Simulation summary

monolayer MoS₂ with an areal density of 1.4 nm⁻² of F substituted on the S sublattice, recoil ejection of Mo from the surface, Mo launched straight out along the surface normal, E_recoil = 17.59 eV, 5×Mo-S + 1×Mo-F bonds, 1.58 Å under the highest atom, A = 1.40 nm², T = 0 K, one run
functional: r²SCAN molecular dynamics
restoring force on the molybdenum atom at t = 9.12 fs: 12.31 eV/Å
restoring force on the molybdenum atom at t = 20.53 fs: 7.55 eV/Å
restoring force on the molybdenum atom at t = 34.86 fs: 1.10 eV/Å
restoring force on the molybdenum atom at t = 47.66 fs: 0.60 eV/Å
restoring force on the molybdenum atom at t = 63.47 fs: 1.09 eV/Å
restoring force on the molybdenum atom at t = 77.3 fs: 2.02 eV/Å